We ran PBEsol on Si on Ge's site in rutile GeO2 in P42/mnm (neutral) and found that its distance from Si to O (the 4 nearest O) is 1.81 Å, its stretching force constant between Si and O (the 4 nearest O) is 5.0 eV/Å², its distance from Si to O (the 5th to 6th nearest O) is 1.85 Å and its stretching force constant between Si and O (the 5th to 6th nearest O) is 1.4 eV/Å².
When silicon incorporated on the hafnium sublattice in baddeleyite-type HfO2 (neutral charge state, relaxed off-site Si configuration) is calculated with r2SCAN, the distance from Si to O (the 7th nearest O among the neighbors of Si and of its starting site) is 2.87 Å and the stretching force constant between Si and O (the 7th nearest O among the neighbors of Si and of its starting site) is -1.5 eV/Å².
We ran PBEsol on silicon incorporated on the tin sublattice in tetragonal rutile SnO2 (neutral charge state) and found that its distance from Si to O (the 4 nearest O) is 1.86 Å, its stretching force constant between Si and O (the 4 nearest O) is 1.9 eV/Å², its distance from Si to O (the 5th to 6th nearest O) is 1.89 Å and its stretching force constant between Si and O (the 5th to 6th nearest O) is 0.2 eV/Å².
When silicon incorporated on the aluminum sublattice in alpha-Al2O3 in R-3c, No. 167 (net charge -1 e) is calculated with HSE06, the distance from Si to O (the 4th nearest O) is 2.38 Å, the stretching force constant between Si and O (the 4th nearest O) is 1.1 eV/Å², the distance from Si to O (the 5th nearest O) is 2.40 Å, the stretching force constant between Si and O (the 5th nearest O) is 0.6 eV/Å², the distance from Si to O (the 6th nearest O) is 2.43 Å and the stretching force constant between Si and O (the 6th nearest O) is 1.2 eV/Å².
We ran PBEsol on silicon incorporated on the indium sublattice in bixbyite In2O3 in Ia-3, No. 206 (indium site of S6 point symmetry, defect with charge +1 e) and found that its distance from Si to O (the 6 nearest O) is 1.87 Å and its stretching force constant between Si and O (the 6 nearest O) is 1.4 eV/Å².